formula & system & method & remark & energy of the transition state relative to the gas-phase reactant [eV] \\
\hline
MoCl4(ads) → MoCl3(ads) + Cl(ads) on Mo(321) at a NH precoverage of 12.6 nm⁻² & 1.11 nm² of surface per periodic cell & RPBE//rev-vdW-DF2 & any barrier to entering the layer is left out & -1.74 \\
CH3CH2OH(ads) → CH3CH2O(ads) + H(ads) on Ru(0001) at a C2H5 precoverage of 4.9 nm⁻² & 1.02 nm² of surface per periodic cell & optB88-vdW//rev-vdW-DF2 & the same calculation in rev-vdW-DF2 missed its lab check on clean surfaces' barriers; the layer has a lower arrangement that the search missed; the layer rearranges into a lower form than its reference; the search may have missed a lower arrangement of the layer; any barrier to entering the layer is left out & -0.19 \\